Simulation summary

| Crystal | System | Theory | Remark | Quadrupole coupling C_Q of ¹¹⁵In [MHz] |
|---|---|---|---|---|
| amorphous InGaZnO4 cooled from the melt at 3 K/ps | In atom (bonded to 5 O; to 6 O without the defect; 2.35 Å from the defect) at an O vacancy (charge +2; the missing O was bonded to 3 In; nearest metals In at 2.2 Å, In at 2.3 Å, In at 2.4 Å, Zn at 2.8 Å and Ga at 3.4 Å) | HSE06 on r2SCAN geometries | such values missed their lab check, which had only other elements; a learned potential made the glass; includes a lasting rearrangement of the glass | -169 |